Simulation summary

cubic YB6 in Pm-3m, no. 221, Pt atom occupying an Y lattice site (Pt(Y)), sublattice concentration 1/4 by AM05 => near-Fermi-level density of states (DOS, window half-width ≈ 0.4 eV) 0.110 states/eV per atom
hexagonal Ni5Si3 in P63/mcm, no. 193, neutral vacancy on the Si sublattice (V(Si)), periodic cell with 32 atoms by r²SCAN+rVV10 (remark: doubtful: the average over energy may be far from the value at the Fermi level itself, and can even change the other way) => near-Fermi-level density of states (DOS, window half-width ≈ 0.4 eV) 0.380 states/eV per atom
tetragonal Pt2BaAs2 in I4/mmm, no. 139 by HSEsol => near-Fermi-level density of states (DOS, window half-width ≈ 0.4 eV) 0.383 states/eV per atom
orthorhombic Au2Sr2Sb in Immm, no. 71 by HISS => near-Fermi-level density of states (DOS, window half-width ≈ 0.4 eV) 0.404 states/eV per atom
monoclinic AlGaIn6N8 in Pm, no. 6, neutral native N interstitial (N(i)), periodic cell with 32 atoms by DD-PBE0 => calculated width of the largest electronic gap close to E_F 0.314 eV, calculated HOMO-LUMO gap 0.314 eV, net spin magnetic moment per cell 1 μ_B, largest local magnetic moment (spin contribution) 0.324 μ_B
monoclinic IrRb4O4 in C2/m, no. 12, (010) slab, 12.9 Å thick film by DFT (r2SCAN) => electron affinity χ 2.72 eV
trigonal BiCuAuIn in P3m1, no. 156, neutral In antisite on the Bi site (In(Bi)), pure-element reservoirs, 36-atom supercell by DFT (LDA) (remark: doubtful: it includes the strain energy of another functional's geometry) => formation energy -0.21 eV
Cs2CeCl6 in Fm-3m, (111) surface, 18.3 Å film by optB88-vdW => surface energy per unit area 0.18 J/m^2
cotunnite-type CaF2 by hybrid DFT (HSE06) => calculated width of the largest electronic gap close to E_F 10.02 eV, calculated HOMO-LUMO gap 10.02 eV; vs lab value: CaF2 (Fm-3m): band gap 12.0 eV (298 K)
Sn2GeSSe5 in Cm by r²SCAN+D3(BJ) (remark: doubtful) => electron band mass 0.35 m_e
tetragonal Ir3La2MgGe4 in P-4m2, no. 115, In atom occupying a Mg lattice site (In(Mg)), sublattice concentration 1/4 by DFT-PBEsol => ΔE_sub 0.41 eV
rhombohedral NiRhBa2 in R3m, no. 160, neutral vacancy on the Ni sublattice (V(Ni)), periodic cell with 28 atoms by DFT (r2SCAN) => average outward displacement of the defect's nearest neighbors 0.259 Å, max. displacement of host atoms 0.259 Å